First-principles data

crystal & system & measured & theory & remark & result \\
\hline
InGaP$_2$(112) (P-4m2) [zincblende (110)] grown on TiO$_2$(112) (I4$_1$/amd) & - & - & r2SCAN+rVV10 & - & work of separation 0.50 J/m2; shortest interatomic distance across the interface 1.65 Å; interfacial dipole shift -0.83 eV \\
film of ZnSnAs$_2$(110) (I-42d) on CuBr(110) (F-43m) & - & - & r2SCAN+rVV10 with HSE06 band edges & not checked against measurements & band offset VBM(ZnSnAs$_2$) − VBM(CuBr) 0.67 eV; band offset CBM(ZnSnAs$_2$) − CBM(CuBr) -0.87 eV \\
GdSi on Ge(001) & - & - & r2SCAN with HSE06 band edges & 4f levels left out & electron Schottky barrier 0.34 eV; hole Schottky barrier 0.32 eV \\
La in place of Ti at the interface of TiSi(010) on Si(110) & 1.59×10¹⁴ per cm² & - & DFT (r2SCAN) & the contact is strongly strained; a lone dopant may differ; an idealized interface; this method failed its lab check & E$_{seg}$ (relative to bulk TiSi) -3.11 eV \\
MgB$_7$(010) (Imma) grown on GeTe(110) (Fm-3m) & - & - & r2SCAN+rVV10 & - & work of separation 1.96 J/m2; shortest interatomic distance across the interface 2.07 Å; interfacial dipole shift -1.39 eV \\
P63/mmc WS2(0001) on I-42d AgAlTe2(103) & - & - & r2SCAN+rVV10 with HSE06 band edges & - & band offset VBM(WS$_2$) − VBM(AgAlTe$_2$) -0.19 eV; band offset CBM(WS$_2$) − CBM(AgAlTe$_2$) -0.65 eV \\
GaAs/AlAs on GaAs(110) & - & the interface of GaAs with AlAs: conduction band offset 0.29 eV (AlAs's edge is the higher, 300 K), valence band offset 0.44 eV (in size, photoemission) & HSE06 + spin-orbit coupling & - & band offset CBM(AlAs) − CBM(GaAs) 0.082 eV; band offset VBM(GaAs) − VBM(AlAs) 0.583 eV; calculated band gap of GaAs 1.304 eV; calculated band gap of AlAs 1.969 eV \\
Sn$_3$Ti gate electrode on a-ZrO$_2$ & - & - & DFT (r2SCAN) & a learned potential made the glass & Φ$_m$ of the separated electrode 4.029 eV; unrelaxed work of separation 0.867 J/m2 \\
AlInP$_2$(100) (P-4m2) [zincblende (110)] grown on ScAl$_3$N$_4$(010) (Cm) [wurtzite (11-20)] & - & - & r2SCAN+rVV10 & - & work of separation 1.41 J/m2; shortest interatomic distance across the interface 1.78 Å; interfacial dipole shift 1.77 eV \\
NbSb$_2$(20-1) (C2/m) grown on CuTe(001) (Pmmn) & - & - & r2SCAN+rVV10 & - & work of separation 0.33 J/m2; shortest interatomic distance across the interface 3.34 Å; contact potential difference 0.23 eV \\
amorphous SiO$_2$/largely crystalline HfO$_2$ with a layer of Ta-W oxide containing 50% Ta and 50% W at a coverage of 3.6×10¹⁴ cations/cm² & - & - & DFT (r2SCAN) & a learned potential made the glass; this method failed its lab check & Vth change -0.165 V; thickness increment Δt 2.025 Å; energy difference ΔE per cation relative to the parent oxide crystal 0.239 eV \\
Y$_2$SiO$_5$(001)–Ba(110) interface & - & - & r2SCAN+rVV10 & this method failed its lab check & work of separation 0.94 J/m2; W$_{adh}$ (upper limit 2 × metal surface energy) 0.80 J/m2; contact angle 0 degrees \\
Mo impurity on the Ni site at the interface between NiSi$_{0.5}$Ge$_{0.5}$(10-1) and Si$_{0.5}$Ge$_{0.5}$(111) & 1.88 x 10^14 cm^-2 & - & hybrid DFT (HSE06) & an idealized interface; the same calculation in r2SCAN failed its lab check & electron SBH 0.66 eV; p-type Schottky barrier height 0.26 eV \\
W/SiGe(110) contact & - & - & DFT (r2SCAN) & - & energy per unit interface area 1.55 J/m2 \\
YIr$_2$(100) (Fd-3m) grown on CoAsS(010) (Pca2$_1$) & - & - & r2SCAN+rVV10 & - & shortest interatomic distance across the interface 2.23 Å; interfacial dipole shift -1.89 eV \\
Li/3C-SiC(100) contact & - & - & DFT (r2SCAN) & - & energy per unit interface area 1.20 J/m2 \\